Simulation summary

Calculations on NbTi$_{2}$SiC$_{4}$ (11$\bar{2}$0) (space group No. 156) (thickness t = 4.9 Å) with GGA-PBEsol yield a γ$_{surf}$ of 2.06 J m⁻².
Calculations on a (100) slab of CaMnF$_{6}$ (calcium manganese fluoride) (space group No. 12) (thickness t = 7.8 Å) with HSE yield a theoretical energy band gap of 5.26 eV.
Calculations on a neutral missing Sc atom ($\mathrm{V_{Sc}}$) in Sc$_{2}$In$_{2}$AlN$_{5}$ (scandium indium aluminum nitride) (space group No. 166) (40 atoms per supercell) with r²SCAN yield an average displacement of first-nearest-neighbor atoms away from the defect site of 0.124 angstrom and a maximum displacement of a host atom from its unrelaxed position of 0.155 angstrom.
Calculations on SnSbTe$_{3}$ (space group No. 2) with LDA yield an electronic DOS in a window of about ±0.4 eV centered on the Fermi energy of 0.444 states/eV per atom.
With r2SCAN+rVV10, we obtain for PtAu3 (space group P4/mmm) (remark: doubtful: it includes the strain energy of another functional's geometry) a ΔE$_{f}$ of 0.02 eV/atom.
With GGA-PBEsol, we obtain for intermetallic TaMo$_{5}$ (10$\bar{1}$0) (space group No. 164) (thickness t = 7.7 Å) an electronic DOS in a window of about ±0.2 eV centered on the Fermi energy of 0.878 states/eV per atom.
Calculations on AcCN$_{2}$F (space group No. 11) with SevenNet-0 (machine-learned potential) yield a Hill-averaged shear modulus G$_{H}$ of 20.83 GPa, a VRH Young's modulus of 56.59 GPa, a VRH Poisson's ratio of 0.358, a polycrystalline longitudinal elastic wave velocity v$_{l}$ of 3.886 km/s, a speed of sound (shear waves, polycrystal) of 1.825 km/s and a θ$_{D}$ from elastic constants of 246.9 K.
Calculations on IrNi$_{2}$Sb$_{6}$ (iridium nickel antimonide) (space group No. 162) with GGA-PBEsol (remark: without LO-TO splitting) yield a highest Γ-point phonon frequency of 254 1/cm.
With HSE, we obtain for MgGaAlO$_{4}$ (magnesium gallium aluminum oxide) (space group No. 8) a theoretical maximum bandgap in the neighbourhood of the Fermi energy of 5.415 eV and a theoretical highest occupied to lowest unoccupied eigenvalue gap of 5.415 eV.
With HSE, we obtain for Cr substituting for Mn in Ca3Mn2O7 (space group Cmc21) (1 in 8) (remark: not the ground state) a substitution energy of -0.63 eV.
Calculations on a (100) slab of MgHg$_{2}$Te$_{3}$ (magnesium mercury telluride) (space group No. 36) (thickness t = 6.9 Å) with r²SCAN yield an electron affinity of 3.71 eV.
With rev-vdW-DF2, we obtain for intermetallic SrCu$_{3}$ (11$\bar{2}$0) (space group No. 166) (thickness t = 6.2 Å) a work function Φ of 3.68 eV.
Calculations on intermetallic PtPd$_{3}$ (11$\bar{2}$0) (space group No. 187) (thickness t = 6.8 Å) with r²SCAN yield a γ$_{surf}$ of 1.82 J m⁻².
Calculations on Cu$_{2}$HfSe$_{3}$ (copper hafnium selenide) (space group No. 12) with GGA-PBEsol yield a m$_{e}$* of 0.88 m_e.
Calculations on BaCaZnN$_{2}$ (barium calcium zinc nitride) (space group No. 107) with r²SCAN (remark: doubtful) yield a harmonic mean of the directional hole effective masses of 0.863 m_e.
Calculations on BaYCuSe$_{3}$ (barium yttrium copper selenide) (space group No. 11) with mBEEF yield a ΔE$_{f}$ of -1.75 eV/atom.
Calculations on Sc5Bi2Sb2Te (space group C2/m) with GGA-PBEsol yield an electronic DOS in a window of about ±0.4 eV centered on the Fermi energy of 0.336 states/eV per atom and a formation energy referenced to the I4/m phases of Sc$_{5}$Bi$_{4}$Te and Sc$_{5}$Sb$_{4}$Te of 1.234 meV atom⁻¹.
With SOGGA11-X, we obtain for a neutral Sr-on-Hf antisite in Ba2SrHf2O7 (space group I4/mmm) (24-atom cell) a theoretical maximum bandgap in the neighbourhood of the Fermi energy of 3.554 eV, a theoretical highest occupied to lowest unoccupied eigenvalue gap of 0.000 eV, a net magnetic moment of the simulation cell (spin only) of 2 μ_B and a maximum spin magnetic moment on a single atom of 0.698 μ_B.
Calculations on intermetallic PdPt$_{7}$Zn$_{3}$ (space group No. 8) with PET-OMAD-S (machine-learned potential) yield a ΔE$_{f}$ of -0.30 eV/atom.
Calculations on neutral Y on the In site ($\mathrm{Y_{In}}$) in intermetallic Y$_{2}$InSn$_{2}$ (space group No. 127) (30 atoms per supercell) with r²SCAN yield an electronic DOS in a window of about ±0.4 eV centered on the Fermi energy of 0.554 states/eV per atom.
Calculations on a (010) slab of Al2MnWO8 (space group Cmmm, orthorhombic) (9.7 Å film) with HISS yield a maximum spin magnetic moment on a single atom of 2.817 μ_B.
Calculations on a (100) slab of SrTe$_{3}$ (strontium telluride) (space group No. 113) (thickness t = 15.5 Å) with GGA-PBEsol yield a γ$_{surf}$ of 0.20 J m⁻².
Calculations on HgCdSTe (space group R3m) with r²SCAN yield a lattice parameter a of 4.423 angstrom and a c-axis length of 21.63 angstrom.
With optB88-vdW, we obtain for Cu substituting for Pb (site 1 of 2) in Pb2ZrNbO6 (space group R3m) (1 in 8) an electronic DOS in a window of about ±0.4 eV centered on the Fermi energy of 0.317 states/eV per atom.